Simulation summary

| crystal | symmetry | system | lab value | method | remark | result |
|---|---|---|---|---|---|---|
| monoclinic Nd7Ru8O24 | No. 6 | - | - | r2SCAN meta-GGA | - | shear modulus 58 GPa; E-modulus 159 GPa |
| tetragonal AgAlTe2 | No. 115 | - | - | r2SCAN+rVV10 | - | mass density 5.36 g/cm³; crystal binding energy relative to isolated atoms 3.35 eV per atom |
| trigonal Sn(SO4)2 | No. 147 | - | - | r2SCAN+rVV10 | - | maximum zone-center phonon frequency without the nonanalytic correction 1420 cm⁻¹; Raman shift of the strongest line from 120 to 400 cm⁻¹ 357 cm⁻¹; Raman scattering efficiency of the strongest peak in the 120–400 cm⁻¹ range 278.7 10⁻⁹ per cm and steradian; integrated intensity of the strongest Raman peak between 120 and 400 cm⁻¹ relative to the whole spectrum 53 %; combined scattering efficiency of all Raman peaks from 120 to 400 cm⁻¹ (longitudinal optical phonons omitted) 345.0 10⁻⁹ per cm and steradian |
| triclinic BeB2CN4 | No. 1 | - | - | the Bethe-Salpeter equation (on r2SCAN's bands) | - | BSE-calculated electron–hole binding energy of the lowest-lying spin-singlet exciton 0.743 eV; energy offset ΔE of the lowest optically bright exciton from the lowest singlet state 0.000 meV; energy difference ΔE between the first non-dark singlet state and the lowest singlet state 0.000 meV; total oscillator strength of the lowest bright exciton 4.54 per nm³; oscillator strength f of the lowest-energy bright exciton, maximized over light polarization 13.6 per nm³; energy of the lowest singlet exciton relative to the lowest triplet 319.6 meV |
| tetragonal ZnGaAlGeAs4 | No. 82 | wavelength: 630, thickness: 500, diameter: 5, bias: 0, gap: HSE06, bands: semilocal | - | a photodiode's simulation (drift-diffusion, with HSE06's gap and AMSET on r2SCAN's bands) | - | photodiode 3 dB bandwidth 74.38 GHz; photodiode quantum efficiency (QE) at 630 nm 95 %; bandwidth-efficiency product (BEP) 70.32 GHz; photocurrent density at saturation 12775.0 A/cm² |
| orthorhombic Mn2TeS | No. 31 | - | - | r2SCAN+rVV10, with HSE06's ε∞ | - | highest longitudinal piezoelectric g constant 114.2 mV m/N; maximum thickness-mode coupling k_t² for longitudinal bulk acoustic waves 2.8 %; max. thickness-shear k² 1.9 %; (e31,f²/ε)_max 0.5 GPa |
| Cu3GeTa2NbO11 | C2/c | temperature: 300 | - | Boltzmann equation in the hybrid HSE06 | - | average lattice thermal conductivity at 300 K from the Boltzmann transport equation (HSE06) 2.12 W/m·K; smallest principal value of the HSE06 BTE lattice thermal conductivity tensor at 300 K 1.67 W/m·K; ratio of κ_L along the most conductive direction to that along the least conductive at 300 K (Boltzmann transport, HSE06) 1.70; mean frequency-normalised phonon linewidth at 300 K from HSE06 Boltzmann transport 4.60 %; κ_C/(κ_P + κ_C) at 300 K (phonon BTE, HSE06) 33.00 % |
| orthorhombic NaCa2Ga2N2F | No. 63 | - | - | r2SCAN meta-GGA | - | phonon contribution to the resistivity at T = 300 K along the best-conducting axis 15.84 micro-ohm cm |
| La2SiO5 | P21/c | - | - | r2SCAN meta-GGA | - | mass density 5.46 g/cm³; signed distance to the hull of all other phases (positive above) -35 meV per atom; crystal binding energy relative to isolated atoms 6.95 eV per atom |
| tetragonal Cu2BeO4 | No. 141 | - | - | r2SCAN+U | - | mass density 5.03 g/cm³; signed distance to the hull of all other phases (positive above) 194 meV per atom |
| pyrite-type SnO2 | - | - | SnO2 (P42/mnm): band gap 3.7 eV (n-type) | HSE06 hybrid DFT | - | calculated minimum vertical gap between the valence and conduction bands 2.68 eV |
| cubic Ir3Sn3Ge4 | No. 229 | - | - | HSE06 hybrid DFT | - | calculated bandgap 0.00 eV |
| Ge7Te8 | Fm-3m | (311) surface | - | r2SCAN meta-GGA | - | E_surf 0.20 J m⁻² |
| tetragonal Y5Sb4Se | No. 87 | - | - | r2SCAN meta-GGA | - | shear modulus 43 GPa; E-modulus 106 GPa |
| orthorhombic LuCuO3 | No. 62 | - | - | r2SCAN+U | - | cell volume per atom 10.9 Å³/atom |
| orthorhombic AsBrF2 | No. 29 | - | - | at 0 K, r2SCAN+D4 | - | largest clamped electro-optic coefficient 10.99 pm/V; highest clamped EO figure of merit n³r 64.2 pm/V; best-direction ratio of clamped n³r to the dielectric constant along the field 12.38 pm/V |
| Cs4Li2WNiAs4 | I222 | - | - | r2SCAN+rVV10 | - | bulk modulus K 25 GPa |
| tetragonal Sn6Ge | No. 138 | - | - | r2SCAN meta-GGA | - | cell volume per atom 33.8 Å³/atom |
| tetragonal InSnSbO6 | No. 102 | temperature: 300 | - | r2SCAN meta-GGA | - | largest principal value of the r2SCAN BTE lattice thermal conductivity tensor at 300 K 32.56 W/m·K; isotopically pure average lattice thermal conductivity at 300 K (r2SCAN, BTE) 28.51 W/m·K; r2SCAN BTE 4ph share of heat-carrying phonon scattering at T = 300 K 4.0 %; phonon mean free path at 50% cumulative lattice thermal conductivity at 300 K (BTE, r2SCAN) 78.5 nm; phononic thermal conductivity κ_ph parallel to the crystallographic a axis at 300 K from the BTE at the r2SCAN level 25.74 W/m·K; component of the lattice thermal conductivity tensor along b at 300 K (DFT-r2SCAN, BTE) 25.74 W/m·K |
| monoclinic Ag2Ga2TeS3 | No. 5 | - | - | strained cells' levels (r2SCAN, without spin-orbit coupling) | - | electron DP constant 5.6 eV |
| rhombohedral In2Al3BiSb4 | No. 160 | wavelength: 940, thickness: 800, diameter: 10, bias: 2.8, gap: HSE06, bands: hse06 | - | HSE06, with r2SCAN's spin-orbit correction | - | calculated band gap energy E_g of the photodiode material 0.73 eV |
| cubic Mg2RhAg | No. 225 | wavelength: 633, thickness: 10 | - | PBEsol, for the best-conducting or the mean polarisation | above a zero of ε1 at 5.17 eV that is too damped to count | lowest plasmon energy for the most conductive or the average polarisation 10.51 eV |
| NaBa2Nb4O12 | P4/mmm | - | - | r2SCAN meta-GGA | - | rms group velocity of electrons at the Fermi energy 5.12 10⁵ m/s; plasma frequency along the a axis 2.87 eV; unscreened plasma frequency along b 2.87 eV; c-axis plasma frequency 2.90 eV |
| hexagonal Hf2BTe | No. 194 | - | - | r2SCAN+rVV10 | - | enthalpy of formation -0.89 eV per atom |
| TiPdPb | Fmm2 | (331) surface | - | r2SCAN meta-GGA | may be polar | E_surf 1.36 J m⁻² |
| BeAl2TiO6 | Pnma | - | - | r2SCAN+U | - | shear modulus 140 GPa; E-modulus 350 GPa |
| orthorhombic Sn3TeSe2 | No. 62 | temperature: 600, bands: hse06, carriers: electrons, doping: 19 | - | AMSET without the carriers' screening of phonons (r2SCAN's bands fitted to HSE06's, with spin-orbit coupling) | - | AMSET-predicted Seebeck coefficient α at 600 K for 10¹⁹ cm⁻³ electron doping -232 uV/K; AMSET-calculated power factor (PF) at 600 K, maximised over electron concentration 19.5 μW/(cm K²); n-type PF_max at 600 K (AMSET, best axis) 47.7 μW/(cm K²); ratio of the maximum n-type power factor along the best axis to the worst-axis power factor at the same carrier concentration (AMSET, 600 K) 7.7; peak n-type ZT at 600 K with an assumed lattice thermal conductivity 0.48 |
| orthorhombic MgZnSb4 | No. 22 | - | - | HSE06 hybrid DFT | - | calculated minimum vertical gap between the valence and conduction bands 1.15 eV |
| tetragonal Mn4Ga3Ge | No. 139 | - | - | r2SCAN meta-GGA | - | enthalpy of formation -0.19 eV per atom |
| monoclinic FePtSb6 | No. 12 | - | - | r2SCAN meta-GGA | - | mass density 8.26 g/cm³; crystal binding energy relative to isolated atoms 3.41 eV per atom |
| orthorhombic Lu2ZrO5 | No. 36 | gap: HSE06, wavelength: 589, thickness: 500 | - | r2SCAN with independent particles and HSE06's gap | - | polarization-dependent absorption edge shift 0.40 eV; absorption coefficient at 589 nm 0.00 per μm; photovoltaic efficiency limit for an absorber thickness of 500 nm 0.0 %; high-frequency dielectric constant ε_∞ in the independent-particle approximation 3.55; Abbe coefficient 48.1 |
| triclinic Bi25FeO39 | No. 1 | - | - | HSE06, on the structure from r2SCAN+U | - | electronic part of the relative permittivity (ε_el) 5.51 |